CH<sub>2</sub>CHC(O)CHCCHC on Rh(111)
functional: RPBE//rev-vdW-DF2
remark: the same calculation in rev-vdW-DF2 missed its lab check
energy of formation from CH<sub>4</sub>(g), H<sub>2</sub>O(g) and H<sub>2</sub>(g): 9.90 eV

O-O dimer formed by self-trapped holes (peroxide, defect charge +2) in a-InGaZnO<sub>4</sub> at a reduced mass density of 5.53 g/cm³, on atoms within a few Å of an O site at the top of the valence band, originally bonded to Zn at 1.92 Å, Zn at 1.93 Å, Zn at 2.03 Å, In at 2.13 Å, Fermi level at the conduction band minimum, against the perfect film
functional: DD-PBE0
remark: a learned potential made the glass; not checked against measurements, and a related check on crystals missed; one site in one model
ΔE<sub>f</sub> (charge +2): 4.73 eV

Cu(C<sub>2</sub>H<sub>4</sub>) on Cu(111)
functional: optB88-vdW//rev-vdW-DF2
remark: the same calculation in rev-vdW-DF2 missed its lab check
formation energy (reference species: Cu(s), CH<sub>4</sub>(g), H<sub>2</sub>(g)): 2.09 eV

SiH3SiH2 adsorbed on Ru(0001) precovered with 2.5 acac per nm², 1.59 nm² cell, acac: acetylacetonate
functional: optB88-vdW//rev-vdW-DF2
remark: the same calculation in rev-vdW-DF2 missed its lab check on clean surfaces; an adsorbate has partly split
formation energy (reference species: SiH<sub>4</sub>(g), H<sub>2</sub>(g)): -3.37 eV

MoO(CH3)Cl2 adsorbed on Mo(110)
functional: rev-vdW-DF2
remark: this method missed its lab check; a bond is so stretched that an adsorbate may be little more than its pieces; some starts fell apart, so it may be short-lived
formation energy relative to Mo(s), CH<sub>4</sub>(g), HCl(g), H<sub>2</sub>O(g) and H<sub>2</sub>(g): -3.82 eV

O-site Cl in amorphous In-Zn mixed oxide ([In]:[Zn] = 1:2), at an O site originally bonded to Zn at 2.02 Å, In at 2.09 Å, In at 2.13 Å, Zn at 2.22 Å, Fermi level at the conduction band minimum, against ½Cl2 and ½O2
functional: HSE06 (relaxed in HSE06)
remark: a learned potential made the glass; not checked against measurements; one site in one model; may include the glass's own relaxation; the ion has left its site, so it's more like an interstitial near a neutral vacancy
ΔE<sub>f</sub> (charge -1): 1.96 eV

CH<sub>2</sub>OH on the Sc/Si-terminated ScSi(010) surface (c < a < b setting)
functional: rev-vdW-DF2
remark: this method missed its lab check
energy of formation from CH<sub>4</sub>(g), H<sub>2</sub>O(g) and H<sub>2</sub>(g): 0.58 eV

C/CoSi(100) (Co/Si termination, Si precoverage 12.8 nm⁻²), 1.17 nm² cell
functional: RPBE//rev-vdW-DF2
remark: the same calculation in rev-vdW-DF2 missed its lab check on clean surfaces; the surface itself rearranges
formation energy (reference species: CH<sub>4</sub>(g), H<sub>2</sub>(g)): 2.46 eV
adsorption energy relative to that on the clean surface (positive = destabilized): -0.63 eV

incoming H atom adsorbed on Ir(111) with 5.8 NH per nm² already on the surface, 1.03 nm² cell
functional: r2SCAN+rVV10//rev-vdW-DF2
remark: the same calculation in rev-vdW-DF2 missed its lab check on clean surfaces
H<sub>2</sub>(g)-referenced formation energy: -0.63 eV
adsorption energy relative to that on the clean surface (positive = destabilized): -0.01 eV